Simulation summary

compound; symmetry; theory; elastic constant C46 [GPa]
VS3O9; Cc; r2SCAN+U; -5.4